Q: What does PBEsol ΔSCF on r2SCAN geometries give for Al on Ti's site next to interstitial H in tetragonal SrTiO3 (I4/mcm) (charge 0, atom: Sr with 1 H at 2.40 Å and 12 O at 2.57 to 3.00 Å, 2.4 Å from the defect) (remark: such values missed their lab check, which had only other elements)?
A: The ΔBE(Sr 3d) vs. defect-free bulk is -0.06 eV.

Task: estimate the r2SCAN meta-GGA result for O vacancy in the vicinity of the a-SiO2/a-HfO2 interface (0.8 angstroms inside the SiO2 (amorphous) from interface 1) (remark: one site in one model; one charge is only metastable; a nearby site is lower; a lower state of another sort isn't counted; includes a wider rearrangement of the stack; an unsure charge correction; the same calculation in HSE06 missed its lab check).
Answer: defect level (0/-2) above E_V of a-HfO2 4.72 eV